Computed values

Formula  Space group  System  Functional  Remark  Result
Fe2Pd8Sb  C2/m  (100) surface, 6.7 Å film  HSE03  doubtful  spin polarization ratio near the Fermi energy -23.48 %
TaTi2O6  P-31m  (11-20) surface, 9.9 Å film  r2SCAN meta-GGA  -  net magnetization 0.11 μB/atom
Ti9In2Pd16  C2/m  far pair  PET-MAD-S 1.6 (machine-learned potential)  -  pair interaction energy E_int (negative values indicate attraction) -0.012 eV
Zr2S3Se  Pmn21  -  PET-MAD-S 1.6+D3(BJ) (machine-learned potential)  -  frequency of the lowest Γ-point optical mode (negative values denote imaginary frequencies) 18.41 cm-1
PBr5 (phosphorus(V) bromide)  Pbcm  (010) slab, 8.8 Å thick film  DFT (PBEsol)  -  electron affinity (EA) 4.32 eV
cadmium tin telluride (Cd3SnTe4)  I-42m  neutral Sn vacancy (V_Sn), cell size N_atoms = 32  HSE06 hybrid DFT  -  theoretical HOMO-LUMO energy gap ΔE_HL 0.000 eV
FeCu3Sb4Te4  Pm  -  DFT (PBEsol)  not the ground state  near-Fermi-level density of states (DOS, window half-width ≈ 0.4 eV) 0.392 states/eV per atom; spin polarization ratio near the Fermi energy -46.01 %; G_VRH 19.02 GPa; Hill-averaged Young's modulus 50.82 GPa; max. Γ phonon freq. (computed cell) 247.3 cm-1; maximum atom-resolved spin moment 2.294 μ_B
hafnium gold gallium nitride (Hf4AuGaN2)  P-6m2  Ge-on-Ga substitution (Ge_Ga), on 1 of 4 sublattice sites  HSE06 hybrid DFT  -  near-Fermi-level density of states (DOS, window half-width ≈ 0.4 eV) 0.253 states/eV per atom
CsGeO6I  P312  neutral F interstitial (F_i), 27-site supercell, all Δμ = 0 relative to the elemental phases  r2SCAN meta-GGA  -  energy of formation 0.30 eV
PdPt11Te6  P1  far pair  r2SCAN meta-GGA  -  shortest Pd···Pd pair distance d_min 4.442 angstrom
Mg-Ir-Cu compound Mg4IrCu  P4/mmm  neutral Mg-on-Cu antisite defect (Mg_Cu), cell size N_atoms = 24  optB88-vdW  -  near-Fermi-level density of states (DOS, window half-width ≈ 0.4 eV) 0.263 states/eV per atom
Fe-Co-Ni compound FeCoNi3  R3m  (11-20) slab, 6.1 Å thick film  r2SCAN meta-GGA  -  surface energy per unit area 2.41 J/m^2
stannite Cu2HgGeS4 (100) surface  -  10.9 Å thick film  DFT (PBEsol)  -  vacuum work function 5.84 eV
iron cobalt phosphide (Fe3CoP4)  Pm  Pt-on-Co substitution (Pt_Co), on 1 of 4 sublattice sites  DFT (PBEsol)  -  lattice parameter a 5.042 angstrom; b 3.156 angstrom; unit-cell edge length c 5.631 angstrom; average bond length at the dopant site (10 nearest neighbors) 2.520 angstrom; volume change per atom 2.157 %
AlBAs2  R3m  (11-20) surface, 5.5 Å film  TASK  doubtful  vacuum work function 5.13 eV
Co-Ni-In compound Co3Ni3In2  Fmmm  -  DFT-LDA  -  near-Fermi-level density of states (DOS, window half-width ≈ 0.4 eV) 1.371 states/eV per atom; spin polarization ratio near the Fermi energy -61.31 %; maximum atom-resolved spin moment 1.365 μ_B
tantalum niobium molybdenum carbide (Ta2NbMoC3)  R3m  Mn-on-Ta substitution (Mn_Ta) (3-fold site), on 1 of 8 sublattice sites  r2SCAN meta-GGA  -  substitution energy E_sub 0.41 eV
La-Ir-Pt compound La3IrPt  C2/m  (110) slab, 8.2 Å thick film  r2SCAN meta-GGA  -  avg. NN distance r_NN 2.772 angstrom; z_max − z_min of the slab's atomic positions 6.885 angstrom; minimum nearest-neighbour distance 2.682 angstrom
Ge2Bi2Te5  R3m  Al-on-Ge substitution (Al_Ge) (site 2 of 2), on 1 of 8 sublattice sites  r²SCAN+rVV10  -  lattice parameter a 4.254 angstrom; unit-cell edge length c 54.19 angstrom; average bond length at the dopant site (3 nearest neighbors) 2.776 angstrom; volume change per atom -0.649 %
Ti-Ir-Sn compound Ti2Ir3Sn2  R3m  (11-20) slab, 11.0 Å thick film  HSE06 hybrid DFT  doubtful: it includes the strain energy of another functional's geometry  surface energy per unit area 1.37 J/m^2
magnesium cadmium mercury selenide (Mg2Cd4HgSe7)  R3m  -  HSE06 hybrid DFT  -  theoretical largest energy gap near the Fermi level 1.192 eV; theoretical HOMO-LUMO energy gap ΔE_HL 1.192 eV
potassium palladium hydride (KPdH)  Cmcm  neutral Pd vacancy (V_Pd), 36-site supercell, all Δμ = 0 relative to the elemental phases  HSE06 hybrid DFT  doubtful: it includes the strain energy of another functional's geometry  energy of formation 0.77 eV
Ru-Ir-Cu-Al compound RuIrCu2Al8  P422  -  r2SCAN meta-GGA  -  lattice parameter a 5.962 angstrom; unit-cell edge length c 5.099 angstrom
Ca2Pb3As3O12Br  P63/m  -  DFT (PBEsol)  -  formation energy from the elements -1.77 eV atom⁻¹
Pb4Sn2S2Te3Se  Amm2  -  DFT (PBEsol)  doubtful: the gap is so narrow that the bands may be inverted  directionally averaged hole effective mass (harmonic mean) 0.133 m_0
Y-Ru-Zn compound Y3Ru2Zn  P4/mmm  (110) slab, 7.2 Å thick film  BEEF-vdW  -  vacuum work function 3.86 eV
Ga4Al4P7As  R3m  neutral Ga vacancy (site 3 of 4), 48-atom cell, from the pure elements  r2SCAN meta-GGA  -  energy of formation 4.92 eV
platinum tantalum sulfide (PtTa2S6)  C2/m  P-on-S substitution (P_S) (site 1 of 3), on 1 of 18 sublattice sites  HSE06+D3(BJ)  doubtful: it includes the strain energy of another functional's geometry  substitution energy E_sub 2.02 eV
LaHS2  P21/m  -  DFT (PBEsol)  doubtful  directionally averaged hole effective mass (harmonic mean) 0.709 m_0
BiSb2GaTe6  P1  freestanding sheet, 1-layer-thick film  rVV10  -  avg. NN distance r_NN 2.881 angstrom; vertical distance between the top and bottom atoms 7.879 angstrom; lattice parameter a 4.327 angstrom; b 7.479 angstrom
strontium lanthanum zirconium oxide (SrLa2ZrO6)  R3  vanadium-on-Zr substitution, on 1 of 4 sublattice sites  DFT (PBEsol)  -  substitution energy E_sub 3.84 eV
Ti2WAl  Fm-3m  (110) surface, 8.9 Å film  HSE12  doubtful: it includes the strain energy of another functional's geometry  surface energy per unit area 2.49 J/m^2